- peroxide defect (q = +2) formed by hole self-trapping in amorphous In-Zn oxide with In:Zn = 1:1, mean across valence-band-edge sites, ε_F at the CBM, defect-free film as reference: HSE06 (remark: a learned potential made the glass; not checked against measurements, and a related check on crystals missed) E^f (q = +2) 2.31 eV